amorphous InGaZnO4 (cooled at 270 K/ps), O atom (bonded to 3 Ga at 1.89 to 2.03 Å), defect-free, quenched sample 1 by HSE06 on r2SCAN geometries (remark: such values missed their lab check; a learned potential made the glass) => C_Q(¹⁷O) -4.42 MHz